Compound & Space group & Theory & Remark & Formation energy referenced to the P21/c phases of PtI2 and PtBr2 [meV atom⁻¹] \\
\hline
Br3 I1 Pt2 & #1 & HSE06 & doubtful: it includes the strain energy of another functional's geometry & 4.583 \\
Pt4I5Br3 & P1 & WC & doubtful: it includes the strain energy of another functional's geometry & 5.069 \\